Calculated properties

Calculations on a (110)-oriented surface of orthorhombic Ta3MoSi2 (Fmm2) (8.7 Å film) with LDA yield a work function of 4.0 eV.
With HSE, we obtain for a (110)-oriented surface of tetragonal VPtGa (I4mm) (9.8 Å film) a work function of 4.4 eV.
With GGA-PBEsol, we obtain for the (100) surface of Zr2Ti4MoN7 (C2/m) (9.6 Å film) a work function of 3.1 eV.
Calculations on the (10-11) surface of Pd2AuBi4 (R-3m) (3.9 Å film) with GGA-PBEsol yield a work function of 4.2 eV.
With GGA-PBEsol, we obtain for a (111)-oriented surface of cubic La6In2N (Fm-3m) (5.8 Å film) a work function of 2.9 eV.
With HSE, we obtain for a (110)-oriented surface of orthorhombic PtNiCu3 (Imm2) (6.3 Å film) a work function of 5.0 eV.
Calculations on a (110) film of Ta2W (about 9 Å thick ({611} on the underlying cubic axes), with Nb for the outermost W) with WC yield a work function of 3.6 eV.
Calculations on a (100)-oriented surface of tetragonal CaSc2Pd2 (P4/mbm) (3.9 Å film) with GGA-PBEsol yield a work function of 3.4 eV.
Calculations on a (001)-oriented surface of tetragonal Sc3BiTe2 (I4/mmm) (8.8 Å film) with GGA-PBEsol yield a work function of 3.2 eV.
Calculations on a (010)-oriented surface of orthorhombic V3Cr (Immm) (4.1 Å film) with r²SCAN yield a work function of 4.7 eV.
With LDA, we obtain for a (110)-oriented surface of tetragonal Ti3Cu2 (I4/mmm) (4.3 Å film) a work function of 4.4 eV.
With WC, we obtain for a (110)-oriented surface of orthorhombic Ti3Ge (Cmcm) (10.0 Å film) a work function of 3.5 eV.